[r²SCAN+rVV10] La₄Bi [I4/m], (3 1 0) facet: surface energy γ = 0.8 J/m^2
[GGA-PBE] VMn [P4/nmm], (0 0 1) facet, nonmagnetic calculation: surface energy γ = 3.1 J/m^2
[r²SCAN+rVV10] Rb₂RaO₂ [P3̄m1], (0001) facet: surface energy γ = 0.1 J/m^2
[GGA-PBE] Li₂PtAl [F4̄3m], (3 3 1) facet: surface energy γ = 1.0 J/m^2
[r²SCAN] AcPt₂Si₂ [C2/m], (0 1 0) facet: surface energy γ = 1.3 J/m^2
[GGA-PBE] BaPtCd [Pnma], (1 0 0) facet: surface energy γ = 0.6 J/m^2
[r²SCAN+rVV10] LiNiIn₂ [Fm3̄m], (1 1 1) facet, nonmagnetic calculation: surface energy γ = 1.0 J/m^2
[r²SCAN] Zr₅Ga₄ [P6₃/mcm], (0001) facet: surface energy γ = 1.8 J/m^2
[r²SCAN+rVV10] Pd3PaSe4 [P42/mmc], (001) surface: surface energy γ = 0.6 J/m^2
[r²SCAN+rVV10] ThP2 [Pnma], (111) surface: surface energy γ = 1.1 J/m^2
[r²SCAN] Rb₂Pd₃Sb [R3̄m], (101̄1) facet: surface energy γ = 0.3 J/m^2
[r²SCAN+rVV10] spinel MgRh₂O₄ [Fd3̄m], (2 1 1) facet: surface energy γ = 2.2 J/m^2
[GGA-PBE] CuHg₃Te₄ [I4̄2m], (1 0 3) facet: surface energy γ = 0.2 J/m^2
[r²SCAN+rVV10] PbHfO₄ [Cmmm], (3 1 0) facet (remark: may be polar): surface energy γ = 1.4 J/m^2
[r²SCAN+rVV10] NiSb₂ [Pnnm], (0 1 0) facet, nonmagnetic calculation: surface energy γ = 1.1 J/m^2
[GGA-PBE] YMgPb [I4/mmm], (0 0 1) facet: surface energy γ = 0.6 J/m^2
[r²SCAN+rVV10] half-Heusler ZrPdBi, (1 0 0) facet, same orientation, cut at a different position: surface energy γ = 1.2 J/m^2
[r²SCAN+rVV10] La₂RuIr [I4/mmm], (1 1 2) facet: surface energy γ = 1.1 J/m^2
[optB86b-vdW] Cd₂GeI₆ [R3̄m], (011̄2) facet: surface energy γ = 0.3 J/m^2
[r²SCAN] BaPaO3 [Pm-3m], (100) surface (remark: perhaps lowered by a distortion): surface energy γ = 0.7 J/m^2
[GGA-PBE] LuRh [Pm-3m], (211) surface: surface energy γ = 1.6 J/m^2
[GGA-PBE] La₃ThN₄ [R3̄m], (011̄5) facet: surface energy γ = 0.9 J/m^2
[r²SCAN+rVV10] YSbSe [I4/mmm], (1 1 0) facet, same orientation, cut at a different position: surface energy γ = 0.8 J/m^2
[r²SCAN+rVV10] tetragonal TiRh, (1 1 0) facet: surface energy γ = 2.4 J/m^2
[r²SCAN] Zr₁₂P₁₃Se₁₁ [Pmm2], (0 0 1) facet: surface energy γ = 0.1 J/m^2
[r²SCAN] ThRhC₂ [Amm2], (1 0 2) facet: surface energy γ = 1.5 J/m^2
[r²SCAN] Ca₂CuNiN₂ [Pmmm], (0 1 0) facet, nonmagnetic calculation: surface energy γ = 1.5 J/m^2
[r²SCAN+rVV10] NbOCl3 [C2/c], (100) surface: surface energy γ = 0.1 J/m^2
[r²SCAN+rVV10] Pa2N2Te [P-3m1], (11-22) surface: surface energy γ = 1.3 J/m^2
[r²SCAN+rVV10] RhPb₂ [I4/mcm], (1 1 0) facet, same orientation, cut at a different position: surface energy γ = 0.8 J/m^2
[GGA-PBE] ScZrTe₆ [Pm], (0 0 1) facet: surface energy γ = 0.0 J/m^2
[r²SCAN] Zr3Te [I-4], (121) surface: surface energy γ = 1.4 J/m^2